Crystal & Space group & Case & Theory & Remark & Result \\
\hline
monoclinic hafnium oxide & - & strontium–strontium complex ($\mathrm{Sr_{Hf}}$–$\mathrm{Sr_{Hf}}$) & PBE0 & the host may rearrange around Sr_Hf–Sr_Hf(0); the host may rearrange around Sr_Hf–Sr_Hf(-2) & transition level (2−/0) above E$_v$ 1.64 eV \\
tetragonal BeZn$_3$Te$_4$ & I$\bar{4}$2m & beryllium-site vacancy & r2SCAN+rVV10 with HSE06 band edges & - & acceptor level (−/0) above E$_v$ 0.20 eV; acceptor level (−/0) below E$_c$ 2.59 eV; double acceptor level (2−/−) above E$_v$ 0.57 eV; double acceptor level (2−/−) below E$_c$ 2.21 eV \\
AuAlTe2 & P42/m & I on Te's site & DFT-HSE06 & - & transition level (−/+) above E$_v$ 1.51 eV; transition level (−/+) below E$_c$ 0.91 eV \\
cubic HfCa$_6$O$_8$ & Fm$\bar{3}$m & calcium-site lithium & DD-RSH-CAM & further charges may be stable & donor level (0/+) above E$_v$ 1.67 eV; donor level (0/+) below E$_c$ 6.11 eV; acceptor level (−/0) above E$_v$ 2.12 eV; acceptor level (−/0) below E$_c$ 5.65 eV \\